crystal; symmetry; case; functional; remark; result
the reaction Al(CH3)Br2* → Al(CH3)Br* + Br* on Mo(111); -; -; harmonic transition-state theory on r²SCAN+rVV10//rev-vdW-DF2; the same calculation in rev-vdW-DF2 missed its lab check on barriers; "log10 of the forward rate coefficient in s⁻¹ at 200 °C 9.8; log10 of the forward rate coefficient in s⁻¹ at 300 °C 10.2; log10 of the forward rate coefficient in s⁻¹ at 400 °C 10.5; 300 °C reverse rate constant per site at unit coverages, log10(k/s⁻¹) 6.6; log10 of the reaction probability per gas-surface collision at 300 °C 0.0"
HF/Si(100)-(2×1)-Br (one Br bonded to each dimer atom); -; coverage 0.85 per nm², intact; HSE06-D3//r²SCAN+rVV10; not checked against measurements; adsorbate binding energy E_b (more negative = stronger binding) -0.12 eV
a-InGaZnO4 (low density, 5.24 g/cc); -; O atom (bonded to 4 In at 2.10 to 2.36 Å), defect-free, quenched sample 2; r²SCAN with semicore states; "such values missed their lab check; a learned potential made the glass"; NQCC C_Q for ¹⁷O 3.10 MHz
freestanding (111)-oriented film of R3-phase HfO2 (4 cation layers thick); -; indexed on a 5.1 × 5.1 × 5.1 Å cell, bare, faces named by its polarization as cut; HSE06 on r²SCAN+rVV10 geometries; "not checked against measurements; the film left that phase as it relaxed, and what it became depends on the search"; "surface excess energy per unit area relative to the parent crystal, averaged over both sides 0.924 J m⁻²; E_rel (reference: bulk monoclinic P21/c) 528.3 meV per cation; vacuum level difference between the polar faces (positive minus negative) -1.91 eV"
Ta3B2; P4/mbm; -; r²SCAN; not checked against measurements; "ρλ along the a axis at constant λ 18.1 ×10⁻¹⁶ Ω m²; resistivity–mean free path product for transport along c, constant-λ approximation 11.4 ×10⁻¹⁶ Ω m²; directionally averaged resistivity–mean free path product, constant-λ approximation 15.1 ×10⁻¹⁶ Ω m²"
isolated slab of 6 cation layers cleaved from bulk α-Al2O3 (corundum, R-3c) along the (11-20) plane; -; indexed on a 4.8 × 4.8 × 13.0 Å cell, in-plane lattice relaxed, with areas as cut, bare; LDA on r²SCAN+rVV10 geometries; not checked against measurements; "surface energy σ (mean of both faces) 2.4 J m⁻²; energy relative to the bulk α (corundum, R-3c) phase 439.1 meV per cation; vacuum-level difference ΔE_vac between the two sides (absolute value) 0.00 eV"
reaction in which aqueous peracetic acid oxidizes the germanium–hydrogen bond of the Ge(SiH3)F2-H cluster model for SiGe; -; 3 further explicit waters, etchant at 1 mol/L, multistep oxidation; r²SCAN-D4/SMD//B3LYP-D4; "this method missed its lab check; ωB97M-V's barriers for Ge and SiGe are far above those from measured etch rates"; "activation free energy at 25 °C (largest rise from the reactants or any earlier minimum) 79.6 kJ mol⁻¹; log10 k (Eyring, per bond, k in s⁻¹, 25 °C, 1 M etchant) -1.2"
Ge(100)-p(2×2) + 12.5 H/nm², adsorbed on the bare buckled-dimer surface; -; removal of one surface atom as GeH2(g), 1.28 nm² cell; RPBE//r²SCAN+rVV10; "not checked against measurements; a rebuilt layer, which a real surface needn't reach; an upper bound"; energy of removal at the most favourable site found, using surface ligands where any are needed 1.66 eV
the reaction COOH* → CO* + OH* on Si-terminated C54-TiSi2(111); -; -; harmonic transition-state theory on r²SCAN+rVV10//rev-vdW-DF2; the same calculation in rev-vdW-DF2 missed its lab check on barriers; "log10 of the forward rate coefficient in s⁻¹ at 200 °C 6.3; log10 of the forward rate coefficient in s⁻¹ at 300 °C 7.7; log10 of the forward rate coefficient in s⁻¹ at 400 °C 8.6; 300 °C reverse rate constant per site at unit coverages, log10(k/s⁻¹) -4.6"
amorphous In-Ga-Zn-O (In:Ga:Zn = 1:3:6); -; "O atom (neighbours Zn at 1.88 Å (which has 3 O), Ga at 1.97 Å (4 O), Zn at 2.04 Å (4 O), Zn at 2.07 Å (4 O); 2.38 Å from the defect) at an O vacancy (charge +2; the missing O was bonded to 1 Ga and 3 Zn; nearest metals Ga at 2.1 Å, Zn at 2.4 Å, Zn at 2.4 Å, Zn at 2.6 Å and Zn at 2.9 Å)"; r²SCAN; "such values missed their lab check; a learned potential made the glass; includes a lasting rearrangement of the glass"; "NQCC C_Q for ¹⁷O 1.52 MHz; electric-field-gradient (EFG) asymmetry η 0.27"
amorphous SiO2 surface carrying 4.1 × 10¹⁴ OH/cm²; -; "band of the bend of OH bonded to Si (mixed with the Si-O stretch of OH bonded to Si; umbrella of SiH3 bonded to O; the 2nd highest in wavenumber of 3 such; one mode per cell) at the reacting site after the step O-H* + SiH3(NiPr2) → O-SiH3* + HNiPr2, 1.5 nm² cell"; PBEsol; "not checked against measurements; one small patch, and a learned potential made the glass; the product may have lower forms"; infrared intensity per cell for polarization perpendicular to the surface 120 km/mol
the reaction CH3CH* → CH2CH* + H* on Co/Si-terminated CoSi(100); -; -; optB88-vdW//rev-vdW-DF2; the same calculation in rev-vdW-DF2 missed its lab check; reaction barrier measured from the adsorbed reactant 0.28 eV